{"compound": "(-111) surface of monoclinic HfO2, bare at first, then loaded with 3.1 HCl per nm²", "system": "periodic surface cell, 1.31 nm² in area", "method": "r2SCAN+rVV10", "remark": "a rebuilt layer, which a real surface needn't reach; from a provisional projection", "⟨ICOHP⟩ of intact O–Hf back bonds, before modification, surface O sites taking up 1 added H [eV]": -6.37, "⟨ICOHP⟩ of intact O–Hf backbonds, after modification, surface O with 1 added H [eV]": -4.45}